Simulation summary

According to HSE06 hybrid DFT, the phosphorus-phosphorus pair (P_Si–P_Si) in zircon-type ZrSiO4 (charge +1, spin 1/2, about Cs symmetry, nucleus: Si with 4 O at 1.61 to 1.63 Å, 3.65 Å from the atom with the most spin, mean of 2 alike) (remark: this charge is never the stable one; the isotropic part lacks core polarization) has an isotropic hyperfine constant a(²⁹Si) of -0.11 MHz and a ²⁹Si anisotropic hyperfine parameter b (with A∥ = a + 2b) of -0.54 MHz.

According to ωB97M-V/C-PCM//B3LYP-D4, aqueous-phase scission of the silicon–oxygen bond in Si(OH)3-OSi(OH)F2 (a molecular model for SiO2) by the HF2⁻ ion (3 additional explicit water molecules, 1 M etchant, associative mechanism) (remark: this method missed its lab check) has a Δ‡G at 25 °C (greatest increase from the reactants or any preceding local minimum) of 36.3 kJ mol⁻¹ and a per-bond log10 TST rate (rate in s⁻¹) for 1 M etchant at T = 25 °C of 6.4.

At the rev-vdW-DF2 level, the reaction Co(tmeda)Cl2* → CoCl2* + tmeda* on Si-terminated CoSi2(111) precovered with 16.1 Si per nm² (1.49 nm² cell, tmeda: tetramethylethylenediamine) (remark: this method missed its lab check on clean surfaces' barriers; the clean surface was searched harder than the layer; only an estimate, as no saddle converged; a reactant or product has no intact minimum) shows a transition-state destabilisation relative to the clean surface, both energies referenced to the gas (positive = less stable) of 0.31 eV.

At the optB86b-vdW level, the SnSe2/Ga2Se3 heterobilayer with polar α-In2Se3-type Ga2Se3 (1×1 cell on a 1×1 polar layer, mismatch taken up by the polar layer, as its dipole flips from pointing away from SnSe2 to pointing at it) (remark: not checked against measurements; rough, as the gap is nearly or fully closed) shows a change in the electrostatic potential step ΔV (vacuum above minus vacuum below) of 1.902 V.